Simulation summary

ZrN (space group Fm-3m), (210) face, Zr site 0.13 Å under the highest surface atom, stepped slab, 15.4 Å thick, 4.59 × 10.25 Å² cell by r2SCAN meta-GGA (remark: r2SCAN probably overstates the clean faces' magnetism) -> Bader charge 1.95 e, minimum Zr-N distance 2.091 angstrom, local magnetic moment 0.00 μB
MoC (space group P-6m2), (10-10) surface, WC-type structure, 17.7 Å slab, with a stepped cut in a cell of 5.64 × 5.82 Å, on one of the slab's two faces, for the C atom 0.17 Å below the outermost atom by r2SCAN meta-GGA -> Bader charge -1.02 e, minimum C-Mo distance 2.054 angstrom
IrSi (space group Pnma), (100) face, MnP-type structure, axes b < a < c, 16.6 Å slab, with a stepped cut in a cell of 6.50 × 7.06 Å at 63°, on one of the slab's two faces, for the Ir atom 1.49 Å below the outermost atom by r2SCAN meta-GGA -> Bader charge -1.54 e, minimum Ir-Si distance 2.352 angstrom
AlSb (space group F-43m), (100) face, Al site 1.64 Å under the highest surface atom, stepped slab, 18.5 Å thick, 6.18 × 6.18 Å² cell by r2SCAN meta-GGA (remark: the clean faces are a reconstruction, which may need heat to form; may depend on the slab's thickness) -> Bader charge 1.62 e, minimum Al-Sb distance 2.695 angstrom
BaSnO3 (space group Pm-3m), (110) surface, cubic perovskite structure, 17.5 Å slab, with a stepped cut in a cell of 5.84 × 8.27 Å, for the O atom 2.36 Å below the outermost atom by r2SCAN meta-GGA (remark: may depend on the slab's thickness) -> Bader charge -1.35 e, minimum O-Sn distance 2.088 angstrom
SrO (space group Fm-3m), (211) face, O site 1.11 Å under the highest surface atom, stepped slab, 15.8 Å thick, 7.30 × 8.94 Å² cell by r2SCAN meta-GGA (remark: may depend on the slab's thickness) -> Bader charge -1.50 e, minimum O-Sr distance 2.256 angstrom